Simulation summary

1. H/Si(110) (H-capped everywhere but the reacting site), band of the bend of SiH bonded to three Si (4 modes per cell) at the reacting site before the step SiH2Cl2(g) → SiHCl2* + H* (at two bonded surface atoms (bare Si and bare Si)), lateral cell size 1.3 nm²: PBEsol (remark: not checked against measurements) infrared intensity per cell for polarization perpendicular to the surface 1.6 km/mol
2. amorphous SiO₂ with a surface OH density of 4.1 nm⁻², band of the antisymmetric Si-C stretch of CH3 bonded to Si (mixed with the rock of CH3 bonded to Si; skeletal bend at Si bonded to two C, N and O; one mode per cell) at the reacting site after the step O-H* + SiMe3(NMe2) → O-SiMe2(NMe2)* + CH4, lateral cell size 1.5 nm²: PBEsol (remark: not checked against measurements; one small patch, and a learned potential made the glass; the product may have lower forms) infrared intensity per cell for polarization perpendicular to the surface 0.3 km/mol